First-principles data

La5In3 (I4/mcm) by r2SCAN meta-GGA -> product of resistivity and electron mean free path along the least favourable axis 51.0 ×10⁻¹⁶ Ω m², charge-current spin polarization Pj 13 %
YCoNi (P-6m2) by r2SCAN meta-GGA -> product of resistivity and electron mean free path along the least favourable axis 51.4 ×10⁻¹⁶ Ω m²
Sm2Re3Si5 (P4/mnc) by r2SCAN meta-GGA -> product of resistivity and electron mean free path along the least favourable axis 89.3 ×10⁻¹⁶ Ω m²
Y3GaS (P2_1/m) by r²SCAN+rVV10 -> product of resistivity and electron mean free path along the least favourable axis 71.7 ×10⁻¹⁶ Ω m²
NbGa3 (I4/mmm) by r2SCAN meta-GGA -> product of resistivity and electron mean free path along the least favourable axis 59.3 ×10⁻¹⁶ Ω m²
Ba4PtAg (C2/c) by r²SCAN+rVV10 -> product of resistivity and electron mean free path along the least favourable axis 39.4 ×10⁻¹⁶ Ω m², charge-current spin polarization Pj 18 %
ZrTa2Sn (Cmcm) by r2SCAN meta-GGA -> product of resistivity and electron mean free path along the least favourable axis 36.3 ×10⁻¹⁶ Ω m²
YZn4 (Cmcm) by r2SCAN meta-GGA -> product of resistivity and electron mean free path along the least favourable axis 15.0 ×10⁻¹⁶ Ω m²
Hf3VFe4 (P4/mmm) by r2SCAN meta-GGA -> product of resistivity and electron mean free path along the least favourable axis 19.0 ×10⁻¹⁶ Ω m², charge-current spin polarization Pj 38 %
BaCuZnGe2 (I-4m2) by r2SCAN meta-GGA -> product of resistivity and electron mean free path along the least favourable axis 20.9 ×10⁻¹⁶ Ω m²
TiNb4Rh5 (P4/mmm) by r2SCAN meta-GGA -> product of resistivity and electron mean free path along the least favourable axis 10.4 ×10⁻¹⁶ Ω m²
CaCoGa3 (I4mm) by r2SCAN meta-GGA -> product of resistivity and electron mean free path along the least favourable axis 22.6 ×10⁻¹⁶ Ω m²